Computed values

At the DFT (PBEsol) level, the band of the N-C stretch of CH2 bonded to C and N (mixed with the N-C stretch of CH3 bonded to N; skeletal bend at Hf bonded to three N and O; one mode per cell) at the reacting site after the step O-H* + Hf(NEtMe)4 → O-Hf(NEtMe)3* + HNEtMe on fully passivated Si(100)-2×1 with one OH on each dimer atom along one side of the row and one H on each along the other (1.2 nm² cell) (remark: not checked against measurements; the product may have lower forms; rough, from few k-points) shows an infrared intensity (per cell, summed over both in-plane directions) of 48 km/mol.
At the DFT (PBEsol) level, the band of the Si-N stretch of NH2 bonded to Hf and Si (mixed with the motion of the slab's own bonds; 2 modes per cell) at the reacting site after the step N-H* + HfCl4 → N-HfCl3* + HCl on low-cristobalite SiO<sub>2</sub>(101) (NH<sub>2</sub> coverage: 4.9 nm⁻²) (1.6 nm² cell) (remark: not checked against measurements; one of several forms of this termination; the product may have lower forms) shows an infrared intensity (per cell, field normal to the surface) of 66 km/mol.